Simulation summary

crystal  case  functional  remark  result
inward diffusion of C at the Si-terminated TaSi2(10-12) surface  1.0 C atoms/nm², from its most stable site on the surface to that up to 2.15 Å deep  RPBE + harmonic transition-state theory on rescaled rev-vdW-DF2 geometries and vibrations  not checked against measurements  lg(k/s⁻¹) at 200 °C 2.4; lg(k/s⁻¹) at 300 °C 4.3; lg(k/s⁻¹) at 400 °C 5.6
Mg at the coincidence interface of Mo(110) with O-terminated α-quartz SiO2(0001)  one solute atom per 1.19 nm², matched at 17:6 surface cells, rotated by 4.7°, SiO2 strained by -0.9% and -4.3%  PBEsol  not checked against measurements; an idealized interface, with no sites tried inside the SiO2; the partner has distorted  segregation energy at the preferred site with respect to the substitutional position in bulk Mo (negative = exothermic) -2.02 eV